Q: What does SevenNet-0+D3(BJ) (machine-learned potential) give for Hf2GeS4Se2 [Cm]?
A: The lowest zone-center optical phonon frequency (negative if imaginary) is 52.81 1/cm.

Task: estimate the PET-OMAD-S (machine-learned potential) result for BeZn4S5 [R3m].
Answer: lowest zone-center optical phonon frequency (negative if imaginary) 50.94 1/cm, Tr(κL)/3 at 300 K 22.36 W/(m·K), lattice thermal conductivity perpendicular to the c axis at 300 K 24.18 W/(m·K) and average lattice thermal conductivity of the isotopically pure crystal at 300 K 23.98 W/(m·K)

Task: estimate the Stillinger-Weber (force field) result for monoclinic CdHg2ZnS4 [Cm] (ε_[100] = -0.5%, uniaxial).
Answer: lowest zone-center optical phonon frequency (negative if imaginary) 62.44 1/cm

Task: estimate the GGA-PBEsol result for LaAl2Ge2 [P-3m1].
Answer: lowest zone-center optical phonon frequency (negative if imaginary) 99.70 1/cm

Q: What does MACE-MPA-0 (machine-learned potential) give for orthorhombic TaRuAgCu [Pmmm]?
A: The lowest zone-center optical phonon frequency (negative if imaginary) is 77.89 1/cm.

Task: estimate the GGA-PBEsol result for orthorhombic BeHg2S3 [Imm2].
Answer: lowest zone-center optical phonon frequency (negative if imaginary) 26.83 1/cm, Tr(κL)/3 at 300 K 2.024 W/(m·K) and average lattice thermal conductivity of the isotopically pure crystal at 300 K 2.034 W/(m·K)

Q: What does MACE-MPA-0 (machine-learned potential) give for Sn3Si5 [R3m] (at 8 GPa)?
A: The lowest zone-center optical phonon frequency (negative if imaginary) is 43.89 1/cm.

Task: estimate the PET-OMat-S (machine-learned potential) result for HgPb2Sn3Te6 [C2/m].
Answer: lowest zone-center optical phonon frequency (negative if imaginary) 15.16 1/cm

Q: What does vdW-DF-C09 give for In7Zn2 [P-31m] (on the lattice of In7Pb2)?
A: The lowest zone-center optical phonon frequency (negative if imaginary) is -36.03 1/cm.

Task: estimate the MACE-MPA-0 (machine-learned potential) result for orthorhombic WAlS4 [Cmmm] ([100]–[001] shear strain: +1.8%).
Answer: lowest zone-center optical phonon frequency (negative if imaginary) -106.9 1/cm

Q: What does GGA-PBEsol give for triclinic ordered BeAs0.5P3.5 [P1]?
A: The lowest zone-center optical phonon frequency (negative if imaginary) is 125.8 1/cm.

Task: estimate the GGA-PBEsol result for cubic BaF2 (relaxed from C2/m).
Answer: lowest zone-center optical phonon frequency (negative if imaginary) 180.2 1/cm, Tr(κL)/3 at 300 K 6.268 W/(m·K) and average lattice thermal conductivity of the isotopically pure crystal at 300 K 6.282 W/(m·K)
In the lab, it shows a thermal conductivity of 12 W/(m K) (fluorite, 300 K).